Calculated properties

clean copper (111) surface, reaction HfCp(NMe2)3 → C11H22HfN3* + H* (by C-H scission; HfCp(NMe2)3 = (cyclopentadienyl)tris(dimethylamido)hafnium) at a full inhibitor layer of methanesulfonic acid (bound by MeSO3H → CH3SO3* + ½ H2; 5.4 per nm²), less one molecule per cell,, 1.48 nm² cell, gas at 10 Pa
functional: transition-state theory on rev-vdW-DF2//r²SCAN+rVV10
remark: not checked against measurements; an unconfirmed saddle; the inhibitors move aside, over an unknown barrier; the reference layer relaxed to a lower form; with estimated vibrations
Arrhenius activation energy of the surface reaction starting from the adsorbed state at 250 °C: 0.60 eV
lg(k/s⁻¹) for the reaction starting from the adsorbed state, 250 °C: 6.9
log10 of the reverse rate constant in s⁻¹ at 250 °C: 4.1
base-10 logarithm of the reactive sticking coefficient, 250 °C: -6.3

TaSi₂(101̄2) slab with one B atom substituted at the Ta site 4.2 Å below its Si-terminated surface, B relaxes off the site
functional: RPBE on rescaled rev-vdW-DF2 geometries
remark: the same calculation in rev-vdW-DF2 missed its lab check on pure metals; metastable, as the impurity lies lower away from the site
substitutional impurity formation energy (μ_B set by gaseous BH₃ minus 3/2 H₂, μ_Ta by bulk solid Ta): 3.84 eV

the gas-phase oxidative addition PtCl2(CO)2 + H2O → PtH(OH)Cl2(CO)2
functional: transition-state theory with Eckart tunneling on r²SCAN-D4//ωB97X-D3(BJ)
remark: the same calculation in ωB97M-V missed its lab check on rates; may be far slower at low pressure
log₁₀[k_∞(100 °C)/(cm³ molec⁻¹ s⁻¹)]: -47.0
log₁₀[k_∞(200 °C)/(cm³ molec⁻¹ s⁻¹)]: -39.9
log₁₀[k_∞(300 °C)/(cm³ molec⁻¹ s⁻¹)]: -35.3
log₁₀[k_∞(400 °C)/(cm³ molec⁻¹ s⁻¹)]: -31.9

fluorinated monoclinic HfO2(-111), with 18.3 F per nm², surface Hf atom (bonded to 4 F and 4 O; 2.3 Å below the adsorbate-free surface's top heavy atom) beside intact adsorbed iPrOH, coverage 0.76 per nm²
functional: HSE06 ΔSCF on r²SCAN+rVV10 geometries
remark: its lab check passed, but had no case like this; the surface is metastable, as it has a lower form; its calibration, in a metal, may not carry over; a bond of the surface opens; less sure for a transition metal in a compound
Hf 4f7/2 core-electron binding energy (CEBE) from the adsorbate-free substrate's vacuum level on a scale anchored to one measured line: 24.96 eV

RhCl₂(ads) → RhCl(ads) + Cl(ads) on Rh(111) at a Si precoverage of 15.9 nm⁻², 1.01 nm² cell
functional: RPBE//rev-vdW-DF2
remark: a bond is so stretched that an adsorbate may be little more than its pieces
intrinsic activation energy of the surface step, from the adsorbed reactant: 0.30 eV

reaction Cu(P(CH3)3)(Cp)* → Cu(cyclo[CCHCHCHCH])(P(CH3)3)* + H* on Al-terminated θ-CuAl2(001)
functional: optB88-vdW//rev-vdW-DF2
remark: this method puts whole depositions too far uphill
Δ_rE for separately adsorbed species: -0.16 eV

individual Cr atom on a free-standing 1H-MoSe₂ membrane with a hole of one Mo atom and the six Se atoms bonded to it
functional: r²SCAN+rVV10
remark: this method missed its lab check; the empty opening is metastable; a lower state that displaces an atom of the sheet isn't counted
E_b at the lowest-energy site, relative to the free atom (positive = bound): 4.65 eV
E_f at the lowest-energy site (μ_Cr = bulk Cr): -0.90 eV
energy of the lowest-energy site referenced to the adatom on the pristine sheet: -3.50 eV

reactant complex of the gas-phase ligand exchange Nb(N(CH3)2)5 + AlH3 → NbH(N(CH3)2)4 + AlH2(N(CH3)2), singlet
functional: ωB97M-V//ωB97X-D3(BJ)
remark: not checked against measurements
relative enthalpy at 298 K (vs. separated reactants): -115.7 kJ mol⁻¹

reaction FeBr₂(CO)₂(g) + e⁻ → FeBr₂(CO)(g) + CO⁺(g) + 2e⁻
functional: PBE0-D3(BJ)//ωB97X-D3(BJ)
remark: not checked against measurements
thermochemical onset at 0 K: 14.62 eV

tantalum (Ta) in No. 229, Rh on Ta's site at the 1/2⟨111⟩ screw dislocation, Burgers vector 1/2⟨111⟩, line along ⟨111⟩, one defect per 8.5 Å of line
functional: DFT-PBEsol
d_NN(Rh) in the bulk: 2.81 Å
Löwdin charge of Rh in the bulk: 0.25 e

interstitial O near the interface of amorphous HfO2 on amorphous InGaZn4O7, 3.3 Å into the amorphous InGaZn4O7 from interface 1, bonded to 1 O + 2 Zn at charge 0, bonded to 1 Hf + 3 Zn at charge -2
functional: DFT-HSE06
remark: one site in one model; a metastable level; the glass itself may hold the carrier; includes a wider rearrangement of the stack; the defect moves or rebonds away from this site; its depth differs with its charge; this method missed its lab check; includes rebonding
ΔQ between the relaxed geometries of charge states 0 and -1: 16.7 amu^½ Å

clean (100) surface of cubic TaN after uptake of 15.6 O atoms/nm², 0.77 nm² cell
functional: rev-vdW-DF2//r²SCAN+rVV10
remark: a rebuilt layer, which a real surface needn't reach; r2SCAN+rVV10's magnetism here may be an artefact; the slab may be too thin; the starting surface has a lower form
Φ: 6.09 eV
Φ(modified) − Φ(unmodified): 2.58 eV

gas-phase reaction [InH2(OiPr)]2 → 2 InH2(OiPr)
functional: ωB97M(2)//PBE0-D3(BJ)
remark: not checked against measurements
ΔH_298K of dissociation: 216.7 kJ mol⁻¹

gas-phase dissociative ionization e⁻ + AlH2(NEtMe) → AlH(NEtMe) + H⁺ + 2 e⁻
functional: ωB97M-V//ωB97X-D3(BJ)
remark: not checked against measurements
thermochemical onset at 0 K: 17.19 eV

surface-bound Al(N(CH₃)₂)I2 on Al₃Ti (110), Al-terminated
functional: rev-vdW-DF2
zero-point energy change on adsorption (ΔZPE): 0.02 eV
net charge of the adsorbed species by Bader analysis: -1.10 e
adsorption-induced work function change at a coverage of one adsorbate per 1.4 nm²: 0.10 eV
top harmonic vibrational frequency of the adsorbed species: 3002 cm^-1

gas-phase reaction Ti(N(CH3)2)2Cl2 → Ti(N(CH3)2)2Cl + Cl
functional: ωB97M(2)//PBE0-D3(BJ)
remark: not checked against measurements
enthalpy of reaction at 298 K: 450.1 kJ mol⁻¹

rutile TiO₂/ZrO₂ (101) superlattice, 1 and 1 cation planes in turn, stress-free, space group Pc, the ideal rutile cell's axes
functional: DFT (LDA)
remark: not checked against measurements; the cell is polar, so this may be a frozen ferroelectric's response; undoped rutile TiO2 comes out much too soft
ionic polarisation using formal charges: 13.5 μC/cm2

the gas-phase reaction Cr(thd)3 → Cr(thd)2 + thd, thd: 2,2,6,6-tetramethyl-3,5-heptanedionato
functional: r²SCAN-D4//PBE0-D3(BJ)
remark: not checked against measurements
bond dissociation enthalpy at 298 K: 373.5 kJ mol⁻¹

freestanding (111)-oriented Hf₀.₅Zr₀.₅O₂ thin film 8 cation layers thick, cut from the ferroelectric orthorhombic Pca2_1 phase, polar axis c, Hf and Zr in alternate planes, with 1 × (F⁻ added on the positive face and O replaced by F on the negative face) per 45 Å² cell
functional: r²SCAN+rVV10
remark: not checked against measurements
mean Bader charge of the cations in cation layer 1 from the face the polarization points toward: 2.66 e
mean Bader charge of the cations in cation layer 2 from the face the polarization points toward: 2.67 e
mean Bader charge of the cations in cation layer 3 from the face the polarization points toward: 2.67 e
mean Bader charge of the cations in cation layer 4 from the face the polarization points toward: 2.67 e
mean Bader charge of the cations in cation layer 5 from the face the polarization points toward: 2.67 e
mean Bader charge of the cations in cation layer 6 from the face the polarization points toward: 2.67 e

4H-SiC(0001):H (1 H per top Si), band of the rock of CH3 bonded to Si (the highest in wavenumber of 3 such; 3 modes per cell) at the reacting site after the step Si-H* + SiMe3(NMe2) → Si-SiMe3* + HNMe2, 1.0 nm² cell
functional: DFT-PBEsol
remark: not checked against measurements; the product may have lower forms
out-of-plane IR intensity per cell: 44 km/mol

e + W(CO)₄(N₂) → N₂ + W(CO)₄+ + 2e (dissociative ionization, gas phase)
functional: r²SCAN-D4//ωB97X-D3(BJ)
remark: not checked against measurements
thermochemical onset at 0 K: 9.54 eV

HF attack on SiF₃-H with Si–H cleavage in water, 3 further explicit waters, etchant at 1 mol/L, associative path
functional: ωB97M-V/C-PCM//B3LYP-D4
remark: this method missed its lab check; in ωB97M-V/SMD it lies below a neighboring minimum, so is no barrier from that side
free energy of TS1 with respect to the isolated reactants at 25 °C (Si–F formation with 2 H transfers): 32.1 kJ mol⁻¹

Ti5Si3 in P63/mcm, dissolved Ta, rich limits set by the pure elements or spontaneous vacancies, ignoring other compounds
functional: RPBE on r²SCAN geometries
remark: not checked against measurements
activation energy for interstitial diffusion at equilibrium under Ti-rich conditions, referenced to the most stable site: 3.74 eV
activation energy for interstitial diffusion at equilibrium under Si-rich conditions, referenced to the most stable site: 4.94 eV

surface decomposition of CH₂C* to CHC* + H* on the Si termination of CoSi₂(111)
functional: harmonic transition-state theory on r²SCAN+rVV10//rev-vdW-DF2
remark: the same calculation in rev-vdW-DF2 missed its lab check on barriers
200 °C forward rate constant, log10(k/s⁻¹): 3.4
300 °C forward rate constant, log10(k/s⁻¹): 4.8
400 °C forward rate constant, log10(k/s⁻¹): 5.9
common logarithm of the rate constant of the back reaction in s⁻¹ per site, at 300 °C and unit coverages: 3.8

SiCl adlayer on Si-terminated NiSi₂(111), 1.15 nm² cell
functional: r²SCAN+rVV10//rev-vdW-DF2
remark: not checked against measurements; the surface itself rearranges; at best metastable in rev-vdW-DF2
integral formation energy per adsorbate at 11.3 nm⁻² coverage, vs. SiH₄(g), HCl(g) and H₂(g): -0.62 eV

an O vacancy near the interface of amorphous Al2O3 on ZnO(11-20), 5.5 Å into the ZnO from interface 1, total charge +1, reaction: H in the O vacancy → the vacancy + H on a nearby anion
functional: DFT-HSE06
remark: one path at one site in one model; not checked against measurements
barrier for the forward reaction: 2.00 eV

the reaction SiCl2* → SiCl* + Cl* on Si-terminated NbSi2(10-12)
functional: harmonic transition-state theory on r²SCAN+rVV10//rev-vdW-DF2
remark: the same calculation in rev-vdW-DF2 missed its lab check on barriers
200 °C forward rate constant, log10(k/s⁻¹): 9.2
300 °C forward rate constant, log10(k/s⁻¹): 9.8
400 °C forward rate constant, log10(k/s⁻¹): 10.2
common logarithm of the rate constant of the back reaction in s⁻¹ per site, at 300 °C and unit coverages: 2.0
log10 of the fraction of gas-phase collisions with the surface that lead to reaction at 300 °C: 0.0

clean monoclinic ZrO₂(1̄11) slab, Si atom (in H2ISi; bonded to 2 H and I, and to O of the surface) of reacted SiH2I2 (split into H2ISi (on O and Zr) and I (on Zr)), coverage 0.75 per nm²
functional: r²SCAN on r²SCAN+rVV10 geometries
remark: other products may be lower
atoms-in-molecules (AIM) charge on Si in the ground state: 2.67 e
net Bader charge of the core-ionized silicon atom, core-hole charge included: 1.91 e
increase in the adsorbate's Bader electron population with the core hole (an overestimate of the charge transfer): 0.30

intermediate in the aqueous cleavage of the Si-C bond of Si(OSiH3)2(OH)-CH3 (a cluster model of a low-k organosilicate) by HF, 3 further explicit waters, etchant at 1 mol/L, associative path; at this point: adduct
functional: B3LYP-D4/C-PCM
length of the Si–C bond to the leaving group: 1.870 Å
new-bond length d(Si–F): 1.764 Å
new bond–leaving group bond angle: 94 deg

the gas-phase reaction CH3CH(OH)CH2NCH2 → CH2CHCH2NCH2 + H2O
functional: PBE0-D3(BJ)
modulus of the imaginary harmonic frequency of the transition structure: 1961 cm^-1
C-H bond length in the transition state (breaking bond): 1.392 Å
C-O bond length in the transition state (breaking bond): 1.901 Å
O–H distance in the transition state, forming bond: 1.264 Å

diamond cubic silicon, defect pair of a B substitutional and an In substitutional, in its lowest form at each charge
functional: DFT-HSE06
remark: the pair may not be bound
E_f(strained) − E_f(unstrained) for q = -2 at E_F = E_VBM, hydrostatic ΔV/V_0 = -1.5%: -57 meV
E_f(strained) − E_f(unstrained) for q = -2 at E_F = E_VBM, hydrostatic ΔV/V_0 = +1.5%: 51 meV
formation energy shift for q = -2 at E_F = E_V under -2% in-plane biaxial strain on (001), energetically preferred orientation: -295 meV
formation energy shift for q = -2 at E_F = E_V under +2% in-plane biaxial strain on (001), energetically preferred orientation: -259 meV
change in defect formation energy at -1% strain under uniaxial stress along [110] for charge state -2, most favorable orientation, Fermi level at the VBM: -177 meV
change in defect formation energy at +1% strain under uniaxial stress along [110] for charge state -2, most favorable orientation, Fermi level at the VBM: -66 meV

rock-salt YAs in Fm-3m, r2SCAN structure
functional: DFT-HSE06
areal ballistic conductance for transport normal to the (001) plane: 0.0572 ×10¹⁵ S/m²
areal ballistic conductance for transport normal to the (110) plane: 0.0584 ×10¹⁵ S/m²
areal ballistic conductance for transport normal to the (111) plane: 0.0592 ×10¹⁵ S/m²